Crystal & Space group & Theory & ρ [g/cm^3] & Cohesive energy E$_c$ [eV atom⁻¹] \\
\hline
SnTa2O5Cl2 & I4/mmm & r²SCAN+rVV10 & 6.11 & 6.08 \\